DFT results

According to AMSET without the carriers' screening of phonons (r²SCAN's bands fitted to HSE06's, with spin-orbit coupling), rhombohedral Cs2Pd3SnSe6 (R-3m) (temperature: 300, bands: hse06, carriers: holes, doping: 19) has a μp at room temperature from AMSET of 12 cm² V⁻¹ s⁻¹, an AMSET hole mobility along the second-best axis at room temperature of 15 cm² V⁻¹ s⁻¹, a fraction of hole scattering due to polar phonons in the pure crystal at room temperature of 99 %, a polar optical phonon scattering rate of holes in the pure crystal at room temperature of 144.6 per ps, an AMSET-calculated mobility at room temperature for a hole concentration of 10¹⁹ cm⁻³ of 10 cm² V⁻¹ s⁻¹ and a σ (p = 10¹⁹ cm⁻³, 300 K, AMSET) of 16 S/cm.
According to AMSET without the carriers' screening of phonons (r²SCAN's bands fitted to HSE06's, with spin-orbit coupling), orthorhombic RbGaSb4 (Pnma) (temperature: 300, bands: hse06, carriers: holes, doping: 19) has a μp at room temperature from AMSET of 127 cm² V⁻¹ s⁻¹, an AMSET hole mobility along the second-best axis at room temperature of 112 cm² V⁻¹ s⁻¹, a fraction of hole scattering due to polar phonons in the pure crystal at room temperature of 89 %, a polar optical phonon scattering rate of holes in the pure crystal at room temperature of 24.2 per ps, an AMSET-calculated mobility at room temperature for a hole concentration of 10¹⁹ cm⁻³ of 65 cm² V⁻¹ s⁻¹ and a σ (p = 10¹⁹ cm⁻³, 300 K, AMSET) of 104 S/cm.
According to AMSET in r²SCAN with spin-orbit coupling, OsIrAlSi3 (Aea2) (temperature: 300, carriers: holes, doping: 19) has a μp at room temperature from AMSET of 454 cm² V⁻¹ s⁻¹, a p-type Seebeck coefficient S (10¹⁹ cm⁻³, 300 K, AMSET) of 185 μV K⁻¹ and a peak thermoelectric power factor (PF) for holes calculated with AMSET at room temperature of 62.2 μW/(cm K²).
At the AMSET without the carriers' screening of phonons (r²SCAN's bands fitted to HSE06's, with spin-orbit coupling) level, half-Heusler ScPdBi (temperature: 300, bands: hse06, carriers: holes, doping: 19) shows a μp at room temperature from AMSET of 691 cm² V⁻¹ s⁻¹, an AMSET hole mobility along the second-best axis at room temperature of 691 cm² V⁻¹ s⁻¹, a fraction of hole scattering due to polar phonons in the pure crystal at room temperature of 89 %, a polar optical phonon scattering rate of holes in the pure crystal at room temperature of 6.3 per ps, an AMSET-calculated mobility at room temperature for a hole concentration of 10¹⁹ cm⁻³ of 375 cm² V⁻¹ s⁻¹ and a σ (p = 10¹⁹ cm⁻³, 300 K, AMSET) of 602 S/cm.
According to AMSET (r²SCAN's bands fitted to HSE06's, with spin-orbit coupling), hexagonal beryllium polonide (P63mc) (temperature: 300, bands: hse06, carriers: holes, doping: 19) has a μp at room temperature from AMSET of 1289 cm² V⁻¹ s⁻¹, an AMSET hole mobility along the second-best axis at room temperature of 1726 cm² V⁻¹ s⁻¹, a fraction of hole scattering due to polar phonons in the pure crystal at room temperature of 73 %, a polar optical phonon scattering rate of holes in the pure crystal at room temperature of 4.3 per ps, an AMSET-calculated mobility at room temperature for a hole concentration of 10¹⁹ cm⁻³ of 226 cm² V⁻¹ s⁻¹ and a σ (p = 10¹⁹ cm⁻³, 300 K, AMSET) of 362 S/cm.
According to AMSET without the carriers' screening of phonons (r²SCAN's bands fitted to HSE06's, with spin-orbit coupling), triclinic BaLaThCu3Sb4 (P1) has a μp at room temperature from AMSET of 160 cm² V⁻¹ s⁻¹, a peak thermoelectric power factor (PF) for holes calculated with AMSET at room temperature of 37.7 μW/(cm K²), a p-type Seebeck coefficient S (10¹⁹ cm⁻³, 300 K, AMSET) of 319 μV K⁻¹, a figure of merit zT at room temperature and optimal hole doping, using an assumed value of κl of 0.64, an AMSET hole mobility along the second-best axis at room temperature of 157 cm² V⁻¹ s⁻¹ and a polar optical phonon scattering rate of holes in the pure crystal at room temperature of 17.6 per ps.
At the AMSET without the carriers' screening of phonons (r²SCAN's bands fitted to HSE06's, with spin-orbit coupling) level, hexagonal NaBaBi (P-62m) shows a μp at room temperature from AMSET of 73 cm² V⁻¹ s⁻¹, a peak thermoelectric power factor (PF) for holes calculated with AMSET at room temperature of 2.1 μW/(cm K²), a p-type Seebeck coefficient S (10¹⁹ cm⁻³, 300 K, AMSET) of 164 μV K⁻¹, a figure of merit zT at room temperature and optimal hole doping, using an assumed value of κl of 0.06, an AMSET hole mobility along the second-best axis at room temperature of 30 cm² V⁻¹ s⁻¹ and a polar optical phonon scattering rate of holes in the pure crystal at room temperature of 79.6 per ps.
At the AMSET without the carriers' screening of phonons (r²SCAN's bands fitted to HSE06's, with spin-orbit coupling) level, rhombohedral ordered Hg0.5Zn0.5Se0.5S0.5 (R3m) shows a μp at room temperature from AMSET of 25 cm² V⁻¹ s⁻¹, a peak thermoelectric power factor (PF) for holes calculated with AMSET at room temperature of 6.5 μW/(cm K²), a p-type Seebeck coefficient S (10¹⁹ cm⁻³, 300 K, AMSET) of 309 μV K⁻¹, a figure of merit zT at room temperature and optimal hole doping, using an assumed value of κl of 0.16, an AMSET hole mobility along the second-best axis at room temperature of 31 cm² V⁻¹ s⁻¹ and a polar optical phonon scattering rate of holes in the pure crystal at room temperature of 97.2 per ps.
At the AMSET, without screening, in r²SCAN level, trigonal AgScSe2 (P-3m1) (temperature: 300, carriers: holes, doping: 19) shows a μp at room temperature from AMSET of 69 cm² V⁻¹ s⁻¹, a p-type Seebeck coefficient S (10¹⁹ cm⁻³, 300 K, AMSET) of 239 μV K⁻¹ and a peak thermoelectric power factor (PF) for holes calculated with AMSET at room temperature of 7.4 μW/(cm K²).
According to AMSET without the carriers' screening of phonons (r²SCAN's bands fitted to HSE06's, with spin-orbit coupling), orthorhombic RuInGa2 (Pmn21) (temperature: 300, bands: hse06, carriers: holes, doping: 19) has a μp at room temperature from AMSET of 206 cm² V⁻¹ s⁻¹, an AMSET hole mobility along the second-best axis at room temperature of 170 cm² V⁻¹ s⁻¹, a fraction of hole scattering due to polar phonons in the pure crystal at room temperature of 96 %, a polar optical phonon scattering rate of holes in the pure crystal at room temperature of 19.9 per ps, an AMSET-calculated mobility at room temperature for a hole concentration of 10¹⁹ cm⁻³ of 146 cm² V⁻¹ s⁻¹ and a σ (p = 10¹⁹ cm⁻³, 300 K, AMSET) of 234 S/cm.
At the AMSET in r²SCAN level, β-aluminum titanate (temperature: 300, carriers: holes, doping: 19) shows a μp at room temperature from AMSET of 55 cm² V⁻¹ s⁻¹, a p-type Seebeck coefficient S (10¹⁹ cm⁻³, 300 K, AMSET) of 292 μV K⁻¹ and a peak thermoelectric power factor (PF) for holes calculated with AMSET at room temperature of 6.4 μW/(cm K²).
According to AMSET without the carriers' screening of phonons (r²SCAN's bands fitted to HSE06's, with spin-orbit coupling), TlCuO (I-4m2) (temperature: 300, bands: hse06, carriers: holes, doping: 19) has a μp at room temperature from AMSET of 7 cm² V⁻¹ s⁻¹, an AMSET hole mobility along the second-best axis at room temperature of 9 cm² V⁻¹ s⁻¹, a fraction of hole scattering due to polar phonons in the pure crystal at room temperature of 97 %, a polar optical phonon scattering rate of holes in the pure crystal at room temperature of 137.8 per ps, an AMSET-calculated mobility at room temperature for a hole concentration of 10¹⁹ cm⁻³ of 6 cm² V⁻¹ s⁻¹ and a σ (p = 10¹⁹ cm⁻³, 300 K, AMSET) of 10 S/cm.
At the AMSET in r²SCAN with spin-orbit coupling level, AgMgBeAlTe4 (I-4) (temperature: 300, carriers: holes, doping: 19) shows a μp at room temperature from AMSET of 73 cm² V⁻¹ s⁻¹, a p-type Seebeck coefficient S (10¹⁹ cm⁻³, 300 K, AMSET) of 308 μV K⁻¹ and a peak thermoelectric power factor (PF) for holes calculated with AMSET at room temperature of 18.6 μW/(cm K²).
At the AMSET (r²SCAN's bands fitted to HSE06's, with spin-orbit coupling) level, trigonal InGa12AlN14 (P3) shows a μp at room temperature from AMSET of 69 cm² V⁻¹ s⁻¹, a peak thermoelectric power factor (PF) for holes calculated with AMSET at room temperature of 29.4 μW/(cm K²), a p-type Seebeck coefficient S (10¹⁹ cm⁻³, 300 K, AMSET) of 395 μV K⁻¹, a figure of merit zT at room temperature and optimal hole doping, using an assumed value of κl of 0.51, an AMSET hole mobility along the second-best axis at room temperature of 74 cm² V⁻¹ s⁻¹ and a polar optical phonon scattering rate of holes in the pure crystal at room temperature of 11.0 per ps.
At the AMSET, without screening, in r²SCAN with spin-orbit coupling level, tetragonal CdSb2 (I4122) (temperature: 300, carriers: holes, doping: 19) shows a μp at room temperature from AMSET of 218 cm² V⁻¹ s⁻¹, a p-type Seebeck coefficient S (10¹⁹ cm⁻³, 300 K, AMSET) of 210 μV K⁻¹ and a peak thermoelectric power factor (PF) for holes calculated with AMSET at room temperature of 42.7 μW/(cm K²).
At the AMSET (r²SCAN's bands fitted to HSE06's, with spin-orbit coupling) level, rhombohedral ordered Ba0.25Ca0.75Se (R-3m) (temperature: 300, bands: hse06, carriers: holes, doping: 19) shows a μp at room temperature from AMSET of 19 cm² V⁻¹ s⁻¹, an AMSET hole mobility along the second-best axis at room temperature of 16 cm² V⁻¹ s⁻¹, a fraction of hole scattering due to polar phonons in the pure crystal at room temperature of 99 %, a polar optical phonon scattering rate of holes in the pure crystal at room temperature of 143.3 per ps, an AMSET-calculated mobility at room temperature for a hole concentration of 10¹⁹ cm⁻³ of 34 cm² V⁻¹ s⁻¹ and a σ (p = 10¹⁹ cm⁻³, 300 K, AMSET) of 55 S/cm.